{"compound": "3C-gallium(III) phosphide", "system": "oxygen on the phosphorus site, total magnetic moment 1 μB for q = 0 and 0 μB for q = -1", "method": "DFT-HSE06", "(0/-1) thermodynamic transition level above the valence band edge [eV]": 1.48, "(0/-1) thermodynamic transition level below the conduction band edge [eV]": 0.78}
{"compound": "4H-carborundum", "space_group": "#186", "system": "yttrium on the silicon site, site 2a, first coordination shell 4 × C, average site–C distance 1.88 Å", "method": "DD-RSH-CAM", "remark": "this method missed its lab check", "(+1/0) thermodynamic transition level above the valence band edge [eV]": 0.34, "(+1/0) thermodynamic transition level below the conduction band edge [eV]": 3.00, "(0/-1) thermodynamic transition level above the valence band edge [eV]": 0.97, "(0/-1) thermodynamic transition level below the conduction band edge [eV]": 2.37}
{"compound": "3R-molybdenum(IV) sulfide", "space_group": "#160", "system": "arsenic interstitial", "method": "DD-RSH-CAM", "remark": "a lower state may be missing; this method missed its lab check", "(+1/-1) thermodynamic transition level above the valence band edge [eV]": 0.54, "(+1/-1) thermodynamic transition level below the conduction band edge [eV]": 0.84}
{"compound": "calcium interstitial in amorphous Si4O5N2", "system": "average of the lowest-energy sites of the cells", "method": "r2SCAN+rVV10 on r2SCAN geometries", "remark": "not checked against measurements; a learned potential made the glass", "(+2/0) thermodynamic transition level above the valence band edge [eV]": 2.02}